Calculated properties

When Hf3CN2 (P-3m1) is calculated with PBEsol, the electronic density of states near the Fermi level (within about 0.2 eV) is 0.270 states/eV per atom, the C12 is 140.5 GPa, the C13 is 162.9 GPa, the C44 is 206.5 GPa, the isotropically averaged Drude plasma energy is 7.632 eV and the ħω_p,ab is 7.665 eV.
We ran vdW-DF2 on tetragonal RhCu (#123) and found that its electronic density of states near the Fermi level (within about 0.2 eV) is 1.486 states/eV per atom, its mean Fermi velocity ⟨vF⟩ is 3.008 10⁵ m/s, its spin polarisation of the electronic states near the Fermi level is -38.24 % and its maximum local spin moment is 0.665 μB.
When trigonal Sc3HfGa2C2 (#156) is calculated with PBEsol, the electronic density of states near the Fermi level (within about 0.2 eV) is 0.523 states/eV per atom, the GH is 69.32 GPa, the Hill Young's modulus EH is 170.9 GPa, the C11 is 215.8 GPa, the C12 is 65.81 GPa and the C13 is 48.44 GPa.
When orthorhombic ordered LaAl0.5Ga0.5 (#38) (lattice parameters set to La2AlSi values) is calculated with r2SCAN, the electronic density of states near the Fermi level (within about 0.2 eV) is 0.766 states/eV per atom and the mean Fermi velocity ⟨vF⟩ is 2.409 10⁵ m/s.
We ran PBEsol on SrHfIr2Al (I-4m2) and found that its electronic density of states near the Fermi level (within about 0.2 eV) is 0.513 states/eV per atom, its GH is 41.94 GPa, its Hill Young's modulus EH is 113.2 GPa, its C11 is 163.0 GPa, its C12 is 96.17 GPa and its C13 is 103.6 GPa.
When tetragonal ScPt2In (#123) is calculated with SOGGA, the electronic density of states near the Fermi level (within about 0.2 eV) is 0.423 states/eV per atom, the mean Fermi velocity ⟨vF⟩ is 5.770 10⁵ m/s, the GH is 51.84 GPa, the Hill Young's modulus EH is 140.8 GPa, the C11 is 200.4 GPa and the C12 is 167.5 GPa.
We ran r2SCAN on tetragonal SrPdAuSi2 (#119) (uniaxial strain ε = +1.2% along [110]) and found that its electronic density of states near the Fermi level (within about 0.2 eV) is 0.412 states/eV per atom, its strain energy is 0.700 meV/atom and its uniaxial stress (tension positive) is 0.965 GPa.
We ran AM05 on TiNb2Mn3 (P4/mmm) (-1% uniaxial strain along [100]) and found that its electronic density of states near the Fermi level (within about 0.2 eV) is 0.704 states/eV per atom, its spin polarisation of the electronic states near the Fermi level is -17.59 % and its maximum local spin moment is 0.229 μB.
We ran PBEsol on tetragonal PbGeTe4 (#97) and found that its electronic density of states near the Fermi level (within about 0.2 eV) is 0.223 states/eV per atom.
We ran BEEF-vdW on tetragonal SrNiSnGe2 (#107) and found that its electronic density of states near the Fermi level (within about 0.2 eV) is 0.425 states/eV per atom.
When PdSiGe (Pmn21) is calculated with LDA, the electronic density of states near the Fermi level (within about 0.2 eV) is 0.342 states/eV per atom.
When tetragonal HfNb2Mo3 (#123) is calculated with rev-vdW-DF2, the electronic density of states near the Fermi level (within about 0.2 eV) is 1.052 states/eV per atom.